Computed values

1. a-GaZnO (Ga:Zn = 1:1), Zn atom (bonded to 3 O and 1 H; to 3 O without the defect; 1.70 Å from the defect) at an O vacancy holding one H (charge -1; as H on metal; the missing O was bonded to 1 Ga and 3 Zn; nearest metals Zn at 1.7 Å, Zn at 1.9 Å, Ga at 2.2 Å, Zn at 2.6 Å and Ga at 3.2 Å): r²SCAN (remark: such values missed their lab check; a learned potential made the glass; metals trap two of the electrons) ⁶⁷Zn NMR quadrupolar coupling parameter C_Q 24.9 MHz, quadrupolar asymmetry parameter η$_{Q}$ 0.42
2. a-GaZnO (Ga:Zn = 1:5), Zn atom (bonded to 3 O and 1 H; to 4 O without the defect; 1.80 Å from the defect) at an O vacancy with one H 2.3 Å away (charge -1; as H on metal; the missing O was bonded to 1 Ga and 3 Zn; the metals nearest to the vacant site are Zn at 1.3 Å, Ga at 1.5 Å, Zn at 2.0 Å, Zn at 2.4 Å and Zn at 3.5 Å): HSE06 on r2SCAN geometries (remark: such values missed their lab check; a learned potential made the glass; metals trap two of the electrons, and in HSE06 such forms are almost never as stable as charge +1) ⁶⁷Zn NMR quadrupolar coupling parameter C_Q 49.9 MHz
3. a-InZnO (In:Zn = 1:2), Zn atom (bonded to 4 O; to 5 O without the defect; 2.20 Å from the defect) at interstitial H (charge -1; as a hydroxyl; nearest metals Zn at 2.2 Å, Zn at 2.2 Å, Zn at 2.6 Å, In at 2.7 Å and In at 2.9 Å): r²SCAN (remark: such values missed their lab check; a learned potential made the glass; it may ionize in a larger cell; metals trap two of the electrons, and in HSE06 such forms are almost never as stable as charge +1; the sign means little, as η is near 1) ⁶⁷Zn NMR quadrupolar coupling parameter C_Q 20.6 MHz, quadrupolar asymmetry parameter η$_{Q}$ 0.96
4. amorphous mixed oxide of indium, gallium and zinc in the atomic proportions 2:1:3, Zn atom (bonded to 4 O; 3.22 Å from the defect) at interstitial H (charge +1; as a hydroxyl; nearest metals Zn at 2.4 Å, Zn at 2.5 Å, Zn at 2.6 Å, Ga at 2.9 Å and Zn at 3.2 Å): r²SCAN (remark: such values missed their lab check; a learned potential made the glass; includes a lasting rearrangement of the glass) ⁶⁷Zn NMR quadrupolar coupling parameter C_Q 19.4 MHz, quadrupolar asymmetry parameter η$_{Q}$ 0.61
5. a-GaZnO (Ga:Zn = 1:2), Zn atom (bonded to 5 O; 3.80 Å from the defect) at interstitial H (charge -1; as H on metal; nearest metals Zn at 1.6 Å, Zn at 2.0 Å, Zn at 2.4 Å, Ga at 2.5 Å and Ga at 2.9 Å): LAK on r2SCAN geometries (remark: such values missed their lab check; a learned potential made the glass; usually not the lowest form at this charge; includes a lasting rearrangement of the glass) ⁶⁷Zn NMR quadrupolar coupling parameter C_Q -9.2 MHz
6. amorphous In-Zn oxide (In:Zn = 1:5), Zn atom (bonded to 4 O; 3.54 Å from the defect) at interstitial H (charge -1; as H on metal; nearest metals Zn at 1.6 Å, Zn at 1.7 Å, Zn at 2.9 Å, Zn at 3.2 Å and Zn at 3.2 Å): r²SCAN (remark: such values missed their lab check; a learned potential made the glass; usually not the lowest form at this charge; includes a lasting rearrangement of the glass; the sign means little, as η is near 1) ⁶⁷Zn NMR quadrupolar coupling parameter C_Q -11.8 MHz, quadrupolar asymmetry parameter η$_{Q}$ 0.94
7. a-InZnO (In:Zn = 1:3), Zn atom (bonded to 5 O at 1.97 to 2.29 Å), pristine structure from quench run 7: r²SCAN (remark: such values missed their lab check; a learned potential made the glass) ⁶⁷Zn NMR quadrupolar coupling parameter C_Q -20.9 MHz, quadrupolar asymmetry parameter η$_{Q}$ 0.57